We ran rev-vdW-DF2 on the reaction CCHO* + O* → CCO* + OH* on Mo(321) (remark: not checked against measurements) and found that its ΔrE for separately adsorbed species is 0.73 eV.
We ran optB88-vdW//r²SCAN+rVV10 on the reaction Hf(OtBu)4 → C16H35HfO4* + H* (by C-H scission; Hf(OtBu)4 = tetrakis(tert-butoxo)hafnium) at a full inhibitor layer of butanethiol (bound by BuSH → C4H9* + S* + ½ H2; 2.7 per nm²) on pristine W(110) (1.48 nm² cell) (remark: not checked against measurements; the inhibitors move aside, over an unknown barrier) and found that its reaction energy from the separated reactants to the adsorbed products is -0.51 eV.
We ran optB88-vdW//rev-vdW-DF2 on the step in which adsorbed NH₂ and adsorbed O react to give adsorbed NH and adsorbed OH on Ru(101̄5) (remark: not checked against measurements) and found that its ΔrE for separately adsorbed species is 0.39 eV.
When the reaction [C4H12NSi]* + Ru(C6H6)(chd) → [C4H12NSi]Ru(C6H6)* + chd (Ru(C6H6)(chd) = (benzene)(1,3-cyclohexadiene)ruthenium) at a full inhibitor layer of bis(dimethylamino)dimethylsilane (bound by SiMe2(NMe2)2 + H* → SiC4H12N* + C2H7N; 0.7 per nm²) on methyl-terminated amorphous SiO₂ with residual OH (2.8 Si-CH₃ and 1.4 OH per nm²), a model of SiOCH (1.45 nm² cell) is calculated with ωB97M-V//r²SCAN+rVV10 (remark: not checked against measurements; one patch of a glass that a learned potential made; the slab may have a lower form), the net reaction energy with reactants and products at infinite separation is 2.01 eV.
We ran optB88-vdW//rev-vdW-DF2 on the reaction TiNF* → TiN* + F* on N/Ti-terminated TiN(100) (remark: this method puts whole depositions too far uphill) and found that its ΔrE for separately adsorbed species is 0.97 eV.
We ran HSE06-D3(BJ)//r²SCAN+rVV10 on the etch step (*Si)SiH2(OH) + H(g) → *Si• + SiH3(OH)(g) (H• breaking the last Si-Si back bond) on slab of Si(111) whose top-layer atoms are each capped with one H (1.15 nm² cell) (remark: not checked against measurements; a state may be no true minimum) and found that its ΔE_rxn from isolated reactants to adsorbed products (before desorption) is -1.09 eV and its desorption energy of the gas-phase product is 0.32 eV.
When the reaction of Pt(CH₃)* with H* to form Pt* and CH₄* on Si-terminated PtSi(011) (cell with b < a < c) is calculated with rev-vdW-DF2 (remark: this method puts whole depositions too far uphill), the ΔrE for separately adsorbed species is 0.54 eV.
When formation of cyclo[CH(Si)CHCHCHCH]* and H* from cyclo[CH(SiH)CHCHCHCH]* on the NiSi(111) facet with Ni/Si termination is calculated with optB88-vdW//rev-vdW-DF2 (remark: not checked against measurements), the ΔrE for separately adsorbed species is -0.67 eV.